Simulation summary

BaSrPdGa(11-20) surface (space group R3m), 6.7 Å thin film by HSE06 => work function 2.62 eV